Computed values

r2SCAN predicts that O on N's site with added H near the interface of Al2O3 on Al0.25Ga0.75N(0001) (3.6 Å into the Al$_{0.25}$Ga$_{0.75}$N from its (0001) gallium-face interface with Al$_{2}$O$_{3}$ (interface 1)) (remark: one site in one model; shallow levels aren't counted) has a preferred charge state in the p-type limit (Fermi level at the Al$_{0.25}$Ga$_{0.75}$N VBM) of 2 e and a stable defect charge state at E$_{F}$ = E$_{C}$ of Al$_{0.25}$Ga$_{0.75}$N of 0.00 e.
HISS gives Ga at the Si site near the Si$_{3}$N$_{4}$-on-Al$_{0.25}$Ga$_{0.75}$N polar-face interfaces (5.6 Å into amorphous Si$_{3}$N$_{4}$ from interface 1 (metal-polar Al$_{0.25}$Ga$_{0.75}$N(0001)/Si$_{3}$N$_{4}$), site bonded to 4 N) (remark: one site in one model; shallow levels aren't counted; includes a wider rearrangement of the stack) a preferred charge state in the p-type limit (Fermi level at the Al$_{0.25}$Ga$_{0.75}$N VBM) of 1 e and a stable defect charge state at E$_{F}$ = E$_{C}$ of Al$_{0.25}$Ga$_{0.75}$N of -1 e.